Simulation summary

According to HSE06 on r²SCAN geometries, an O atom (neighbours Zn at 1.88 Å (which has 4 O), Zn at 1.89 Å (3 O), In at 2.18 Å (6 O); 2.64 Å from the defect) at interstitial H (charge -1; as H on metal; nearest metals Ga at 1.6 Å, Zn at 1.8 Å, Zn at 2.9 Å, Zn at 3.2 Å and Zn at 3.3 Å) in amorphous InGaZnO4 (remark: such values missed their lab check; a learned potential made the glass; the structure isn't a minimum in HSE06; usually not the lowest form at this charge) has a quadrupole coupling C_Q of ¹⁷O of 4.29 MHz and a field-gradient asymmetry η of 0.10.